DFT-LDA run on (Ca, Ta)-codoped w-AlN with Ca on 8.33% and Ta on 4.17% of cation sites, stress-free, one Al42Ca4Ta2N48 SQS, most favourable unconstrained ferroelectric reversal path identified in a cell of 48 f.u. (remark: not checked against measurements) finished: polarization switching barrier = 70.3 meV per formula unit
binary-encounter-Bethe (BEB) theory on Hartree-Fock orbitals with an ωB97M-V threshold run on gaseous GaCl(PH3), name: chloro(phosphine)gallium (remark: not checked against measurements) finished: electron-impact total ionization cross section (TICS) at 10 eV = 0.179 Å², electron-impact total ionization cross section (TICS) at 12 eV = 0.776 Å², electron-impact total ionization cross section (TICS) at 15 eV = 2.41 Å², electron-impact total ionization cross section (TICS) at 20 eV = 5.37 Å², electron-impact total ionization cross section (TICS) at 30 eV = 8.83 Å², electron-impact total ionization cross section (TICS) at 50 eV = 11.2 Å²
DFT (PBEsol) run on interfacial H in the Rh(111)/Si3N4(0001) coincidence interface (beta polymorph of Si3N4), one impurity atom per 1.56 nm², near-coincidence match of 25:3 surface cells, in-plane rotation 30°, misfit accommodated by straining Si3N4 2% and 2% (remark: not checked against measurements; an idealized interface, with no sites tried inside the Si3N4) finished: minimum segregation energy over all sites, relative to an interstitial site in bulk Rh (negative if bound) = -0.61 eV
ωB97M-V/C-PCM//B3LYP-D4 run on Si–N bond cleavage in Si(NH2)F2-N(SiH3)2 (silicon nitride cluster model) via acid hydrolysis with aqueous H3O⁺, associative pathway, 3 additional explicit waters, etchant concentration 1 mol/L (remark: this method missed its lab check; the change with temperature is unreliable; ωB97M-V's Si-N barriers are far below those from measured etch rates) finished: log10 of the per-bond transition state theory rate in s⁻¹ at 80 °C in 1 M etchant = 6.7, log10 of the per-bond transition state theory rate in s⁻¹ at 160 °C in 1 M etchant = 6.1
harmonic transition-state theory on optB88-vdW//rev-vdW-DF2 run on reaction H2* + I* → HI* + H* on Al-terminated Al3Ti(110) (remark: the same calculation in rev-vdW-DF2 missed its lab check on barriers) finished: log10 k_fwd (s⁻¹ per site, unit coverages) at 200 °C = -5.3, log10 k_fwd (s⁻¹ per site, unit coverages) at 300 °C = -2.6, log10 k_fwd (s⁻¹ per site, unit coverages) at 400 °C = -0.8, common logarithm of the rate constant of the back reaction in s⁻¹ per site, at 300 °C and unit coverages = 10.8
RPBE on r²SCAN+rVV10 geometries run on one Bi atom on defect-free freestanding single-layer 1T-SnS2 (remark: the same calculation in r2SCAN+rVV10 missed its lab check; may not be converged) finished: binding strength at the deepest site, measured from the isolated atom (positive if bound) = 1.02 eV, transition-state energy for penetration relative to the free atom = 2.23 eV
transition-state theory on optB88-vdW//r²SCAN+rVV10 run on Co(0001) (clean surface), MoO2Cl2 adsorbed on a full inhibitor layer of acetylacetone (enol) (bound by Hacac → C5H7O2* + ½ H2; 2.7 per nm²), 1.47 nm² surface unit cell, gas-phase pressure of 10 Pa (remark: not checked against measurements; the adsorbed precursor is ionized, so this holds only at about one per cell; with estimated vibrations) finished: log10(θ) at adsorption-desorption equilibrium for the intact molecule, 400 °C, reactions ignored = -8.8
HSE06 hybrid DFT run on As dangling bond (backed by one Al, one Ga and one In) with added F near the interface of Al2O3 on As-terminated In0.5Ga0.5As(001), depth 0.8 Å in In0.5Ga0.5As from interface 2, between its lower As-terminated (001) face and Al2O3 (remark: one site in one model; the site was built around H, so may be tight; a lower structure may be missing; the passivant doesn't stay bonded at the defect; the defect moves or rebonds away from this site; not checked against measurements) finished: binding energy (positive if bound) relative to interstitial F 8.6 Å into the In0.5Ga0.5As (Fermi level at the CBM of In0.5Ga0.5As) = 1.48 eV
ωB97M-V//ωB97X-D3(BJ) run on reaction V(OH)4(g) → V(OH)3(g) + OH(g) (remark: not checked against measurements) finished: bond dissociation energy D_0 = 3.76 eV
ωB97M-V/SMD//B3LYP-D4 with no outer waters run on aqueous conversion of [Cu(C3H6NO3)(H2O)4]⁺ (octahedral, doublet, ligand bound by 1 amine N and 1 carboxyl O, protonated at alcohol O) to [Cu(C3H6NO3)(H2O)3]⁺ (square pyramidal, doublet, ligand bound by 1 amine N and 1 carboxyl O, protonated at alcohol O), balanced by liquid water; ligand, in any protonation state: L-serinate (remark: not checked against measurements) finished: standard ΔG at 25 °C = 0.2 kJ/mol
rev-vdW-DF2//r²SCAN+rVV10 run on Ir(111) surface carrying 5.2 adsorbed bromine atoms per nm², with no termination before adsorption, surface area of 0.76 nm² per cell (remark: r2SCAN+rVV10 missed its lab check on level shifts) finished: vacuum level relative to the Fermi level = 4.59 eV, work-function difference, modified minus unmodified surface = -1.18 eV
DFT (PBEsol) run on TiO2 (anatase, 8 f.u. cell, 1 Sn in place of Ti), P-42m phase, no external stress (remark: not checked against measurements) finished: lowest zone-centre optical mode frequency (24-atom cell, LO–TO splitting neglected) = 62 1/cm, highest zone-centre optical phonon frequency in the 24-atom cell without LO-TO splitting = 804 1/cm
PBE0-D3(BJ)//ωB97X-D3(BJ) run on gas-phase dissociative electron attachment e⁻ + Si(NMe2)3(OMe) → Si(NMe2)3 + OCH3⁻ (remark: not checked against measurements) finished: 0 K thermochemical limit for the reaction = 3.49 eV
HISS + transition-state theory with r²SCAN prefactors run on hydrogen interstitial (H_i) in a-In-Ga-Zn-O with In:Ga:Zn = 3:1:1, number of atoms: 168, sample index: 3 (remark: a learned potential made the glass; the activation energy is too high, to judge by measurements; corrected for the glass's own relaxation) finished: Ea(D) of the defect (q = +1, 100–400 °C) = 1.43 eV, log10 of the diffusion pre-exponential factor D0 in cm²/s, charge state +1, 100 to 400 °C = -0.5
r²SCAN ΔSCF run on amorphous indium gallium zinc oxide with an atomic ratio of In:Ga:Zn = 1:3:6, O atom (neighbours Zn at 1.86 Å (which has 4 O), Zn at 1.90 Å (4 O), Zn at 1.92 Å (4 O)), sample 1, generated by quenching, no defect introduced (remark: not checked against measurements; a learned potential made the glass) finished: O 1s binding energy relative to the average for oxygen in the defect-free film = -0.70 eV
HSE06 hybrid DFT run on SrPtGe3 in I4mm, r2SCAN structure finished: ⟨vF⟩ = 9.02 ×10⁵ m/s
HSE06-D3(BJ)//r²SCAN+rVV10 run on non-crystalline HfO2 with 6.7 surface OH groups per square nanometer, inhibitor layer of (tert-butyl)(dimethylamino)dimethylsilane (bound by SiMe2(tBu)(NMe2) + H* → SiC6H15* + C2H7N), A = 1.19 nm² per cell (remark: r2SCAN+rVV10 missed its lab check on layers' densities and losses; one patch of a glass that a learned potential made; this layer may not form) finished: ΔE per molecule added, θ = 0 → 0.8 nm⁻² = -1.16 eV, ΔE per molecule added, θ = 0.8 → 1.7 nm⁻² = -1.44 eV, ΔE per molecule added, θ = 1.7 → 2.5 nm⁻² = 0.00 eV
r2SCAN meta-GGA run on substitutional nitrogen impurity (N_O) in amorphous In-Ga-Zn-O of composition In:Ga:Zn = 5:1:3, oxygen site, original nearest neighbors: Zn 2.10 Å, In 2.10 Å, In 2.12 Å, In 2.33 Å (remark: a learned potential made the glass; not checked against measurements, and a related check on crystals missed; a single hole may be bound too weakly; one site in one model) finished: effective correlation energy U_eff = 0.31 eV
HSE06 ΔSCF on r²SCAN geometries run on amorphous indium gallium zinc oxide with an atomic ratio of In:Ga:Zn = 4:1:1, O atom (neighbours In at 2.06 Å (which has 5 O), In at 2.13 Å (5 O), In at 2.21 Å (5 O), In at 2.45 Å (5 O); 2.4 Å from the defect) at an O vacancy (charge +2; the missing O was bonded to 2 In and 2 Ga; nearest metals Ga at 2.2 Å, In at 2.3 Å, In at 2.5 Å, Ga at 2.8 Å and Zn at 3.3 Å) (remark: not checked against measurements; a learned potential made the glass; includes a lasting rearrangement of the glass; without the cell's charged background, about 0.2 eV higher per unit of positive charge) finished: O 1s binding energy relative to the average for oxygen in the defect-free film = 0.45 eV
HSE06 hybrid DFT run on 3C-SiC in F-43m, H on C's site, charge +1, H relaxed off the site, like an interstitial beside a vacancy (remark: from a small supercell, whose images affect the defect strongly) finished: smallest eigenvalue of the on-site force-constant matrix of H = 2.8 eV/Å², middle eigenvalue of the on-site force-constant matrix of H = 3.5 eV/Å², maximum principal value of the onsite force-constant tensor Φii of the hydrogen atom = 7.4 eV/Å²
HSE06 + a hydrogenic model with r²SCAN's band mass run on galena (lead sulphide) in #225, Ta_i (remark: a lower state may be missing; spin-orbit coupling matters here, and is left out; less sure for a partly filled d or f shell; an unsure finite-size correction; this method missed its lab check) finished: E(4+/5+) - E_VBM = 0.78 eV, E_CBM - E(4+/5+) = 0.03 eV
HSE06 hybrid DFT run on substitutional P on the Te site in freestanding GaTe monolayer finished: favored charge state with the Fermi energy at the gap centre = -1 e, highest accessible stable charge state q = 0.00 e, lower limit of the stable charge-state range = -1 e
DFT-LDA run on (Zn, Si)-codoped w-GaN with Zn on 25% and Si on 25% of cation sites, 0 GPa, Ga24Zn12Si12N48 quasirandom supercell, single configuration (remark: not checked against measurements) finished: ε⊥^S (static, E ⊥ c) = 10.28, clamped static relative permittivity along the c axis = 10.99
B2GP-PLYP-D3(BJ)//ωB97X-D3(BJ) run on gas-phase ion-pair formation e⁻ + Mo(CNMe) → Mo⁺ + CNMe⁻ (as loosely held pieces) + e⁻, CNMe: methyl isocyanide (remark: not checked against measurements; a ground state's spin is unsure; spin-contaminated) finished: 0 K thermochemical limit for the reaction = 7.77 eV
HSE06 + one-dimensional multiphonon theory run on gallium(III) nitride, (V_Ga + B_Ga) complex, total magnetic moment 1 μB for q = -2 and 0 μB for q = -3 (remark: the carrier changes its orbital on the way; other routes probably dominate; such values missed their lab check badly, and real capture can be far faster) finished: σn(T = 300 K) for direct multiphonon capture of an electron at a defect of charge -2 = 1e-23 cm², σn(T = 150 K) for direct multiphonon capture of an electron at a defect of charge -2 = 1.5e-24 cm², σn(T = 450 K) for direct multiphonon capture of an electron at a defect of charge -2 = 2.4e-23 cm², electron trapping coefficient at room temperature via direct multiphonon emission, trap charge state -2 prior to capture = 2.7e-16 cm³/s, Eσ for electron capture near 300 K, initial charge state q = -2 = 0.06 eV
BEEF-vdW on rescaled rev-vdW-DF2 geometries run on Mg replacing one Si atom at a depth of 3.1 Å in Ni-terminated δ-Ni2Si(100), axes chosen so that b < a < c (remark: the same calculation in rev-vdW-DF2 missed its lab check on pure metals; the clean slab may be magnetic) finished: Mg_Si defect formation energy with chemical potentials from solid Mg and solid Si = 1.40 eV
LAK with a full core hole on r²SCAN geometries run on amorphous In-Ga-Zn oxide (In:Ga:Zn = 1:1:4), O atom (of those within 4 Å) whose 1s level changes most at an O vacancy (charge 0) (remark: such values missed their lab check; a learned potential made the glass; some sites may ionize in a larger cell; some sites include a lasting rearrangement of the glass) finished: 16-site average of the O K-shell photoabsorption threshold Eth (0.25 Mb crossing, 1 eV smearing, calibrated to the experimental ZnO peak position) = 531.80 eV, minimum O K-edge absorption onset over 16 sites (cross-section threshold 0.25 Mb, 1 eV broadening, calibrated to the measured ZnO peak) = 531.18 eV, max E_onset of the O K edge (16 sites, σ_abs = 0.25 Mb, broadening 1 eV, aligned to exp. ZnO peak) = 532.48 eV, O K-edge NEXAFS onset scatter (1σ, N = 16 sites) = 0.41 eV, ⟨E_onset⟩ of O K-edge XAS over the 4 sites bound to 1 Ga and 3 Zn (σ = 0.25 Mb, 1 eV smearing, energy scale set by the measured ZnO peak) = 532.24 eV, mean O K-edge absorption onset over the 4 sites bonded to 4 Zn (cross-section threshold 0.25 Mb, 1 eV broadening, calibrated to the measured ZnO peak) = 531.74 eV
HISS run on V_O near the a-HfO2/a-InGa3Zn2O8 interface, 2.0 Å from interface 1 in a-HfO2, coordinated by 3 Hf and 1 Zn (remark: one site in one model; one charge is only metastable; includes a wider rearrangement of the stack; a lower structure may be missing; the same calculation in HSE06 missed its lab check) finished: Fermi level above the amorphous InGa3Zn2O8 VBM at which charge states +2 and 0 have equal formation energy = 5.39 eV
rev-vdW-DF2 run on Mo(N(CH3)2)4 adsorbed on Mo(110) (remark: some starts fell apart, so it may be short-lived) finished: ZPE change on adsorption = 0.04 eV, adsorbate net charge from Bader charge analysis = -0.92 e, ΔΦ upon adsorption (1 adsorbate per 1.75 nm²) = -1.25 eV, highest harmonic wavenumber of the adsorbate = 3045 1/cm
PBE0-D3(BJ)//ωB97X-D3(BJ) run on gas-phase dissociative ionization e⁻ + InMe3(NMe3) → InMe3 + NMe3⁺ + 2 e⁻ (remark: not checked against measurements) finished: 0 K thermochemical limit for the reaction = 8.34 eV
ωB97M-V//ωB97X-D3(BJ) run on gas-phase dissociation SnHEt⁺ → SnEt⁺ + H (remark: not checked against measurements) finished: D(0 K) = 1.42 eV
PBEsol at r²SCAN's lattice run on α-Al2O3 in R-3c, C on Al's site next to Ca on Al's site, charge 0, C1 symmetry, local vibrational mode: the highest of 3, mainly a stretch of O-C (remark: its lab check passed, but had no case like this) finished: harmonic wavenumber ν̃ = 1569 1/cm